WPd7 (I4/mmm) was studied in r²SCAN, where its bulk modulus B equals 205 GPa.